Calculated properties

isolated slab with 5 metal-atom layers built from bulk P21/c ZrO$_{2}$ in the (-111) orientation, H$_{2}$O coverage of 6 per 44 Å² on each side
functional: one-shot HSE06 on r²SCAN+rVV10 orbitals and geometries
remark: not checked against measurements; some molecules are loosely bound and turn easily; sensitive to the arrangement of H
ΔIP vs. bare film (bulk VBM reference, mean of both surfaces): -0.86 eV

Cu$_{2}$O(100) slab with 5.6 bridge-bonded OH per nm² (native Cu oxide model), H2O adsorbed on a full inhibitor layer of acetylacetone (enol) (bound by Hacac + OH* → C5H7O2* + H2O; 2.8 per nm²), 10 Pa gas pressure, 1.43 nm² cell
functional: transition-state theory on rev-vdW-DF2//r²SCAN+rVV10
remark: r2SCAN+rVV10 missed its lab check on layers' densities and losses
log₁₀ of the equilibrium fractional surface coverage of the undissociated molecule at 250 °C, reactions excluded: -8.4

gas-phase dissociative electron attachment e⁻ + HfMeCl2 → HfMeCl + Cl⁻
functional: B2GP-PLYP-D3(BJ)//ωB97X-D3(BJ)
remark: not checked against measurements
thermochemical threshold at 0 K: 1.79 eV

polar orthorhombic (Pca21) ZrO2 with Al on 3.12% of the cation sites, Ga on 3.12% of the cation sites and compensating vacancies on 1.56% of the O sites, stress-free, one quasi-random Zr30AlGaO63 cell, uniform polarization reversal with oxygen crossing the cation planes, through Pbcm
functional: HSE06 on r²SCAN+rVV10 geometries
calculated VBM–CBM gap (at the transition state): 5.0 eV

amorphous InGaZnO4 with 6.9 OH per nm², surface Ga atom (bonded to 5 O; 4.4 Å below the adsorbate-free surface's top heavy atom) beside intact adsorbed TiCl4, coverage 0.86 per nm²
functional: HSE06 ΔSCF on r²SCAN+rVV10 geometries
remark: its lab check passed, but had no case like this; one small patch, and a learned potential made the glass; the surface is metastable, as it has a lower form; a bond of the surface opens
Ga 2p3/2 chemical shift referenced to the substrate's own Ga 2p3/2 line: 0.44 eV

aminated m-HfO$_{2}$(001) with 3.8 bridging NH$_{2}$/nm² and 3.8 bridging OH/nm², surface N atom (bonded to 2 H and Hf, and to C of the adsorbate; 1.2 Å above the adsorbate-free surface's top heavy atom) beside intact adsorbed acetic acid, surface concentration Γ = 0.95 nm⁻²
functional: r²SCAN on r²SCAN+rVV10 geometries
remark: the surface is metastable, as it has a lower form; at best metastable, as a reacted form is lower; a bond of the surface opens
N Bader charge (ground state): -1.19 e
q$_{Bader}$(N) with the core hole (hole charge included): -1.24 e

gas-phase reaction ReI3 → ReI2 + I
functional: CCSD(T)//PBE0-D3(BJ)
bond dissociation energy at 298 K (as an enthalpy): 198.3 kJ/mol

dissociation of adsorbed HN(CH$_{3}$)$_{2}$ into adsorbed CH$_{3}$NHCH$_{2}$ and H on Co(0001)
functional: rev-vdW-DF2
length of the breaking C-H bond in the transition state: 1.52 Å
ν$_{imag}$ of the transition state (magnitude, slab frozen): 983 1/cm
transition-state net Bader charge of the adsorbate: -0.13 e
E$_{ZPE}$(TS) − E$_{ZPE}$(IS): -0.17 eV

(30-31)[1-210] symmetric tilt GB in hcp Zr
functional: LAK + Landauer transport
remark: the same calculation in r2SCAN missed its lab check; a lower structure may exist; may depend on the cell's size
ASR (area-specific resistance): 2.17 fΩ m²
mean reflection coefficient for electrons: 50.4 %
Landauer–Büttiker conductance per unit area: 0.2325 ×10¹⁵ S/m²

perovskite-type SrSnO$_{3}$, coherent (110) layer, biaxial misfit strain u$_{m}$ = +2%, single Pnma domain, pseudo-cubic axes ordered a ≤ b, strain-clamped response at 0 K
functional: DFT-PBEsol
remark: not checked against measurements
effective dielectric constant perpendicular to the film plane over a ±1 MV/cm field range: 16.4
through-thickness polarization induced by a 1 MV/cm field: 1.37 μC/cm2
stored energy density U (E = 1 MV/cm, out of plane): 0.69 J/cm³

Ni at a (10-11)[1-210] STGB in hcp Ru, on Ru sites, solute coverage 2.53 atoms/nm²
functional: LAK + Landauer transport
remark: the same calculation in r2SCAN missed its lab check on pure metals' clean boundaries; may not be converged
excess specific resistance relative to the clean boundary: 0.095 fΩ m²
ASR (area-specific resistance): 0.383 fΩ m²
mean reflection coefficient for electrons: 38.4 %
Landauer–Büttiker conductance per unit area: 1.002 ×10¹⁵ S/m²

cation-terminated In$_{0.5}$Ga$_{0.5}$As(001)/Al$_{2}$O$_{3}$ heterostructure, Al atom (bonded to 4 O at 1.85 to 1.92 Å; 2.0 Å from the defect's centre; 4.6 Å into the amorphous Al2O3 from the interface) at an O vacancy (charge 0; 4.5 Å into the amorphous Al2O3 from the interface) in a stack
functional: HSE06 ΔSCF
remark: atoms' shifts narrowly missed their lab check; one small model of the interface; the alloy is an ordered stand-in; the frozen core made Al's shifts 12% off in test molecules
Al 2p binding energy shift relative to the average inside the defect-free amorphous Al$_{2}$O$_{3}$: -0.22 eV

α-cristobalite SiO$_{2}$(101) surface with 4.9 single silanol groups per nm², Mo atom (in Cl2HMoOS; bonded to O, 2 Cl and S, and to O of the surface) of the adsorbed product of the step O-MoOCl3* + H2S → O-MoOCl2(SH)* + HCl (earlier: MoOCl4 binds at O-H and loses Cl as HCl), surface concentration Γ = 0.61 nm⁻²
functional: HSE06 ΔSCF on r²SCAN+rVV10 geometries
remark: its lab check passed, but had no case like this; its calibration, in a metal, may not carry over; the product may have lower forms; less sure, as electrons probably drifted into a level that the hole pulls down; functionals disagree widely; less sure for a transition metal in a compound
molybdenum 3d5/2 ionisation energy referred to the adsorbate-free surface's vacuum level after calibration against a single measured line: 239.72 eV

a shorted capacitor of tetragonal (P4mm) BaTiO3 (001) between VN(001) electrodes, 17 cation planes thick, ending in BaO, rock-salt VN strained to fit the film, abrupt single-domain model, planes counted from the interface that the polarization points away from
functional: r²SCAN+rVV10
remark: not checked against measurements
average cation charge from Bader analysis in cation layer 7: 1.56 e
average cation charge from Bader analysis in cation layer 8: 2.28 e
average cation charge from Bader analysis in cation layer 9: 1.56 e
average cation charge from Bader analysis in cation layer 10: 2.28 e
average cation charge from Bader analysis in cation layer 11: 1.56 e
average cation charge from Bader analysis in cation layer 12: 2.29 e

a-Si$_{3}$N$_{4}$ surface bearing 4.3 NH$_{2}$ groups and 4.3 NH groups per nm², WF6 adsorbed, 10 Pa gas pressure, 1.16 nm² cell
functional: transition-state theory on HSE06-D3(BJ)//r²SCAN+rVV10
remark: not checked against measurements; one patch of a glass that a learned potential made; the adsorbed molecule has a nearly broken bond; the slab has a lower form
log₁₀ of the equilibrium fractional surface coverage of the undissociated molecule at 250 °C, reactions excluded: -3.9

Ga-Zn-O in the amorphous phase (Ga:Zn at. ratio 1:2), Zn atom (neighbours O at 1.93, 1.96 and 2.11 Å; H at 1.71 Å; nearest metal Zn at 2.84 Å; 1.71 Å from the defect) at an O vacancy holding one H (charge +1; as H on metal; the missing O was bonded to 4 Zn; nearest metals Zn at 1.8 Å, Zn at 2.0 Å, Zn at 2.5 Å, Zn at 3.0 Å and Ga at 3.0 Å)
functional: r²SCAN ΔSCF
remark: not checked against measurements; a learned potential made the glass; without the cell's charged background, about 0.2 eV higher per unit of positive charge
Zn 2p core-level binding energy shift relative to the Zn average in the defect-free film: 0.17 eV